Calculated properties

the gas-phase DEA pathway of In(OH)2 with In(OH)⁻ as the ionic fragment and OH as the neutral fragment was studied in PBE0-D3(BJ)//ωB97X-D3(BJ) (remark: not checked against measurements), where its thermodynamic threshold (T = 0 K) equals 1.57 eV.

Within PBE0-D3(BJ)//ωB97X-D3(BJ), the formation of the RuS2⁺/S⁻ ion pair (cation rearranged) in electron collisions with free RuS3 molecules (remark: not checked against measurements; the double hybrid and the other functionals disagree) is found to have a thermodynamic threshold (T = 0 K) of 9.45 eV.

the gas-phase dissociative ionization e⁻ + Ga(MeCp)Me2 → GaMe2 + MeCp⁺ + 2 e⁻ was studied in PBE0-D3(BJ)//ωB97X-D3(BJ) (remark: not checked against measurements; a ground state's spin is unsure), where its thermodynamic threshold (T = 0 K) equals 10.73 eV.

Within r2SCAN-D4//ωB97X-D3(BJ), the gas-phase DEA reaction CF3OCF=CF2 + e⁻ → CF3OCFCF + F⁻ (parent molecule: perfluoro(methyl vinyl ether)) (remark: not checked against measurements) is found to have a thermodynamic threshold (T = 0 K) of 2.05 eV.